Computed values

Crystal	Symmetry	System	Method	Remark	Result
WSTe	-	In substituting for W (6-fold site) in a sheet, 1 in 12	HSE	doubtful	electron affinity (EA) 4.6 eV
Ni2PtAgCu4	Pmm2	-	DFT-LDA	-	calculated bandgap energy 0.0 eV
TiSiO4	P6_3mc	point defect Vac_Ti (q = 0), supercell size: 36 atoms	HSE	doubtful	calculated largest gap near E_F 2.460 eV; calculated occupied-unoccupied gap 2.460 eV; net spin magnetic moment per cell 2 Bohr magnetons; largest on-site spin moment 0.729 Bohr magnetons
TiMoSiC3	P3m1	neutral C-on-Mo antisite (site 1 of 2), 48-atom cell	WC	-	electronic density of states near the Fermi level (within about 0.4 eV) 0.235 states/eV per atom
Sc2ZrCoCu2Al3	Amm2	-	r²SCAN	-	average volume per atom 16 Å³ per atom
ZrTi2Fe3	P4/mmm	(110) surface, 4.2 Å film	r²SCAN	doubtful	magnetization M 0.5 Bohr magnetons per atom
ScPt2In(110) surface	P4/mmm	7.3 Å slab	HSE	doubtful: it includes the strain energy of another functional's geometry	surface energy σ 1.0 J/m^2
Cu4Si2SeS5	Cm	-	PET-OMAD-S (machine-learned potential)	-	VRH shear modulus G 34.98 GPa; Young's modulus (Voigt–Reuss–Hill average) 92.49 GPa; highest Γ-point phonon frequency of the simulation cell 539.0 cm⁻¹; E_mix (ref. Cu2SiS3 and Cu2SiSe3, both Cmc21) 2.103 meV atom⁻¹; Poisson's ratio (Voigt–Reuss–Hill average) 0.322; longitudinal acoustic velocity (polycrystalline average) 5.549 km/s
Bi4SeTe5	C2/m	-	SevenNet-0 (machine-learned potential)	-	bulk modulus B_0 20 GPa
In6TeS2Se3	P3m1	point defect P_S (site 1 of 2), doped with 25% phosphorus	r2SCAN+D3(BJ)	-	unit-cell parameter a 4.053 Å; unit-cell edge length c 24.90 Å; avg. dopant–NN distance (3 neighbors) 2.483 Å; relative change in volume per atom 0.422 %
FeTi2O5	P-1	point defect Vac_Ti (q = 0), supercell size: 32 atoms	HSE	-	largest on-site spin moment 4.100 Bohr magnetons
CoPd3(110) surface	P4/mmm	7.6 Å slab	GGA-PBEsol	-	magnetization M 0.8 Bohr magnetons per atom